MACE-MPA-0 (machine-learned potential) predicts that Be substituting for Pd in PdSe2 in Pa-3 (1 in 8) has a substitution energy of 0.4 eV. DFT-PBEsol gives a substitutional S impurity at the N site (next to 3 Hf and 3 Sc) in Hf3Sc5N8 in R-3m, No. 166 (1 in 16) a density of states within about 0.4 eV of the Fermi level of 0.225 states/eV per atom. r2SCANh gives a neutral In vacancy (next to 3 N and 1 P) in Al2In2NP3 in P3m1, No. 156 (32-atom cell) (remark: doubtful: the moment doesn't fit the electron count, so bands are partly filled on this k-mesh) a calculated widest gap near the Fermi level of 0.890 eV, a calculated gap between filled and empty levels of 0.000 eV, a net spin moment of the cell of 2 μB and a largest spin moment on one atom of 0.499 μB. GAM gives a PtNb(100) slab in Pmma, No. 51 (6.9 Å film) (remark: doubtful: it includes the strain energy of another functional's geometry) a surface energy of 2.3 J/m2. DFT-PBEsol predicts that a substitutional Au impurity at the Ag site (site 2 of 3) in Ag5Pt in P-6m2, No. 187 (1 in 20) has a substitution energy of -0.2 eV. DFT-r2SCAN predicts that a B5PAs2Sb2(010) slab in Imm2, No. 44 (6.9 Å film) has an electron affinity of 4.7 eV. DFT-r2SCAN gives V6GaRh in Pm-3 a calculated band gap of 0.0 eV. DFT-r2SCAN gives a substitutional Sb impurity at the Te site in Ca2TeCl2 in P-3m1, No. 164 (1 in 6) a mean distance from the doped site to its 6 nearest neighbours of 3.167 Å. DFT-r2SCAN predicts that Hf2GeSb in P63/mmc, No. 194 has a lattice constant a of 3.932 Å and a lattice constant c of 13.15 Å. DFT-r2SCAN gives a CdC4N2H4Cl2(100) slab in C2/m, No. 12 (5.8 Å film) a distance between the film's outermost nuclei of 4.007 Å and a shortest distance between two atoms of 1.084 Å. TM gives Ru4Mn2SbAs in P4/mmm, No. 123 a net moment of 1.0 μB/atom. OFR2 predicts that Al substituting for As (3-fold site) in alpha-As2Te3 in C2/m (1 in 12) (remark: doubtful: it includes the strain energy of another functional's geometry) has a substitution energy of -0.8 eV.